Si-site Al at the (110) twin boundary in NiSi (MnP structure type), 1 solute atom per 0.68 nm²; r²SCAN (remark: not checked against measurements); segregation energy at the most stable site, relative to a substitutional site in bulk NiSi (negative = favorable segregation) -0.33 eV